First-principles data

Calculations on a FeNiB<sub>2</sub>(010) slab (#31) (film thickness 5.1 Å) with LDA (remark: doubtful: it includes the strain energy of another functional's geometry) yield a γ<sub>surf</sub> of 3.20 J/m². With LDA, we obtain for the (110) surface of CoCuAl2 (P4/mmm) (8.2 Å film) (remark: doubtful: it includes the strain energy of another functional's geometry) a γ<sub>surf</sub> of 2.09 J/m². With r²SCAN, we obtain for a KCaCO<sub>3</sub>F(11-20) slab (#187) (film thickness 7.7 Å) a γ<sub>surf</sub> of 0.55 J/m². With Stillinger-Weber (force field), we obtain for a zinc-blende cadmium sulfide(110) slab (#216) (film thickness 16.5 Å) a γ<sub>surf</sub> of 0.92 J/m². With EAM (force field), we obtain for the (110) surface of TiAg (P4/nmm) (8.0 Å film) a γ<sub>surf</sub> of 1.18 J/m². With SevenNet-l3i5 (machine-learned potential), we obtain for a TiCoSi(100) slab (#62) (film thickness 9.2 Å) a γ<sub>surf</sub> of 2.24 J/m². With LDA, we obtain for a tin disulfide(110) slab (#122) (film thickness 9.5 Å) a γ<sub>surf</sub> of 0.70 J/m². With r²SCAN, we obtain for a Fe<sub>5</sub>Co<sub>4</sub>Ni(110) slab (#123) (film thickness 5.9 Å) (remark: doubtful: it includes the strain energy of another functional's geometry) a γ<sub>surf</sub> of 2.44 J/m². Calculations on a NiAs-type vanadium phosphide(10-10) slab (#194) (film thickness 5.4 Å) with GGA-PBE yield a γ<sub>surf</sub> of 1.58 J/m². With PET-MAD-S 1.6 (machine-learned potential), we obtain for the (11-20) surface of MgHgZnTe3 (P3m1) (4.5 Å film) a γ<sub>surf</sub> of 0.24 J/m². With GGA-PBEsol, we obtain for an In<sub>4</sub>O<sub>3</sub>Te<sub>3</sub>(010) slab (#8) (film thickness 4.2 Å) a γ<sub>surf</sub> of 0.29 J/m². With PET-OMat-S (machine-learned potential), we obtain for the (110) surface of Heusler Ni2MnSn (Fm-3m) (4.3 Å film) a γ<sub>surf</sub> of 1.25 J/m². Calculations on the (110) surface of MnPtSb (F-43m) (4.4 Å film) with PET-OMat-S (machine-learned potential) yield a γ<sub>surf</sub> of 0.97 J/m². With PBE+D3, we obtain for an ordered Ge<sub>0.5</sub>Si<sub>0.5</sub>O<sub>2</sub>(001) slab (#4) (film thickness 7.1 Å) (remark: doubtful: it includes the strain energy of another functional's geometry) a γ<sub>surf</sub> of 1.45 J/m². With PET-OMat-S (machine-learned potential), we obtain for a Ni<sub>3</sub>Cd<sub>2</sub>Sn<sub>2</sub>(110) slab (#12) (film thickness 8.0 Å) a γ<sub>surf</sub> of 0.91 J/m². Calculations on a scandium oxide(0001) slab (#164) (film thickness 5.6 Å) with GGA-PBEsol yield a γ<sub>surf</sub> of 0.61 J/m².